Simulation summary

r2SCAN+rVV10 with HSE06 band edges run on ZnTe, point defect Ta_{Zn} (remark: a charge may not be stable) finished: most positive thermodynamically stable charge state = 2 e
r2SCAN+rVV10 run on perovskite CaTiO3 with 4 Y for Ca and 4 Al for Ti in 8 formula units, one quasi-random cell, stress-free, space group P1 (remark: not checked against measurements) finished: average Ca bond length = 2.449 Å, shortest bond distance involving calcium = 2.296 Å, effective coordination number (ECoN) of Ca = 7.6, maximum deviation of calcium from its ideal crystallographic position = 0.27 Å, average Y bond length = 2.381 Å, shortest bond distance involving yttrium = 2.269 Å
rev-vdW-DF2//r2SCAN+rVV10 run on amorphous Si3N4 with 4.3 NH2 and 4.3 NH per nm², reaction [C8H17O3P]H* + MoCl5 → [C8H17O3P]MoCl4* + HCl at a full inhibitor layer of octylphosphonic acid (bound by OctPO3H2 + NH2* → PC8H18O3* + NH3; 4.3 per nm²), less one molecule per cell,, 1.16 nm² cell (remark: not checked against measurements; a chelated product may be lower; its edge-sharing tetrahedra may be unusually reactive; one patch of a glass that a learned potential made; the reference layer relaxed to a lower form; the separated products may be too high; the slab has a lower form) finished: overall reaction energy, separated reactants to separated products = 0.73 eV
HSE06 run on 4H-SiC (P63mc), nearest-neighbor H_{i}–O_{C} pair, lowest-energy structure taken separately for each charge (remark: not checked against measurements) finished: change in defect formation energy at -1.5% volumetric strain under hydrostatic deformation, charge state -1, Fermi level at the VBM = 102 meV, change in defect formation energy at +1.5% volumetric strain under hydrostatic deformation, charge state -1, Fermi level at the VBM = -107 meV, change in defect formation energy at -2% biaxial strain in the (001) plane for charge state -1, with the Fermi level at the VBM = -186 meV, change in defect formation energy at +2% biaxial strain in the (001) plane for charge state -1, with the Fermi level at the VBM = -145 meV, change in defect formation energy at -1% strain under uniaxial stress along [100] for charge state -1, most favorable orientation, Fermi level at the VBM = -167 meV, change in defect formation energy at +1% strain under uniaxial stress along [100] for charge state -1, most favorable orientation, Fermi level at the VBM = -82 meV
RPBE run on threefold-coordinated Si atom with one dangling bond and three O neighbours, near the interface between SiO2 and Si0.75Ge0.25(001) strained to the Si lattice, 3.6 Å into the amorphous SiO2 from interface 2, total charge 0, reaction: Si-H + H′2 → Si-H′ + HH′ (remark: one path at one site in one model; the same calculation in HSE06 missed its lab check) finished: energy of the reaction's starting structure, taking the isolated uncharged passivated site plus H2 in vacuum as zero = 0.62 eV, transition state (TS) energy with the non-interacting neutral passivated defect and H2 gas molecule as the reference = 2.81 eV, final-state energy relative to the isolated neutral passivated site and gas-phase H2 = 0.12 eV
r2SCAN + T-matrix and Boltzmann transport run on α-Al2O3 (R-3c), Pb on Al's site, charge +1, no free-carrier scattering, 1e20 defects/cm³ (remark: this method missed its lab check on dopants that give free carriers; the defect's scattering is probably a little low; may not be converged in the phonon mesh) finished: in-plane (⊥ c) lattice thermal conductivity at 300 K = 25.4 W m⁻¹ K⁻¹, κL ∥ c at 300 K = 26.5 W m⁻¹ K⁻¹
PBE0-D3(BJ)//ωB97X-D3(BJ) run on gas-phase dissociative electron attachment e⁻ + c-C5H10 → C5H9⁻ (SMILES [CH]1CCCC1) + H, parent molecule: cyclopentane (remark: not checked against measurements) finished: reaction threshold energy from thermochemistry at 0 K = 4.20 eV
DD-PBE0 run on amorphous indium gallium oxide (In:Ga = 1:5 in atomic ratio) with interstitial hydrogen, simulation cell of 180 atoms, sample ID 7 (remark: a learned potential made the glass; the activation energy is too high, to judge by measurements) finished: activation energy for long-range migration out of the deepest trap site, charge +1 = 1.44 eV